DFT results

Compound & Space group & System & Method & Result \\
\hline
monoclinic VMg$_2$Se$_4$F & C2/m & - & r2SCAN+rVV10 & density 4.48 g/cm³; energy above competing phases 230 meV/atom; cohesive energy 3.91 eV/atom \\
hexagonal Mn$_2$Ti$_3$Si$_3$ & P6$_3$/mcm & - & DFT (r2SCAN) & bulk modulus 149 GPa \\
orthorhombic PoTeSe & P2$_1$2$_1$2$_1$ & - & rev-vdW-DF2 & volume 35 Å³/atom \\
NbCrMnAl5 & I4mm & double counting: fixed, bands: pbesol, kelvin: 600 & PBEsol+DMFT at 600 K with a fixed double counting & magnetic ions' share of the states at the poorer edge of the gap by DMFT, taken as 0 if there is no gap or a wide band sets it 0.00 % \\
monoclinic Co$_2$BiYSe$_5$ & P2$_1$/m & - & r2SCAN+rVV10 & formation energy -0.8 eV/atom \\
monoclinic WRhYO$_6$ & P2$_1$/c & - & DFT (r2SCAN) & density 7.03 g/cm³; energy above competing phases 49 meV/atom; cohesive energy 6.22 eV/atom \\
trigonal WCu$_3$Se$_5$ & P3 & - & r2SCAN+rVV10 & computed band gap 0.0 eV \\
orthorhombic Hf$_3$P$_2$S$_3$ & Cmcm & - & r2SCAN+rVV10 & formation energy -1.4 eV/atom \\